Calculated properties

Crystal & Symmetry & Case & Theory & Result \\
\hline
Cu19Ag & P-1 & neutral copper-site vacancy (V_Cu) (site 9 of 10), 40-atom simulation cell & r²SCAN & near-Fermi-level density of states (DOS, window half-width ≈ 0.4 eV) 0.286 states/eV per atom \\
Ir6CrTi & P4/mmm & platinum atom occupying an iridium lattice site (Pt_Ir) (site 2 of 2), 1 in every 24 substituted & r²SCAN & near-Fermi-level density of states (DOS, window half-width ≈ 0.4 eV) 0.732 states/eV per atom; spin polarisation near the Fermi level 27.96 %; total magnetization of the cell 4.952 μB; largest atomic spin magnetic moment 2.288 μB \\